{"formula": "gas-phase reaction MoCp(allyl)(CO)2 → MoCp(allyl)(CO) + CO", "xc": "a collision-limit estimate on ωB97M(2)//PBE0-D3(BJ)", "remark": "not checked against measurements; a ground state's spin is unsure", "log₁₀ of the upper-bound high-pressure-limit rate coefficient in s⁻¹ at 200 °C": -4.1, "log₁₀ of the upper-bound high-pressure-limit rate coefficient in s⁻¹ at 300 °C": -0.2, "log₁₀ of the upper-bound high-pressure-limit rate coefficient in s⁻¹ at 400 °C": 2.6}
{"formula": "monoclinic HfO2", "sg": "P2_1/c", "case": "Ru substitutional on Hf (Ru_Hf), charge 0, spin 1, about C1 symmetry, nucleus: O with 3 Hf at 2.15 to 2.28 Å and 1 Ru at 2.19 Å, 2.19 Å from the atom with the most spin", "xc": "HSE", "smallest-magnitude principal value of the ¹⁷O hyperfine tensor [MHz]": -2.17, "¹⁷O HFC principal value A_ii (second largest in magnitude) [MHz]": -3.37, "largest-magnitude principal value of the ¹⁷O hyperfine tensor [MHz]": -8.87, "core-polarisation term of the isotropic ¹⁷O HFCC [MHz]": 1.04}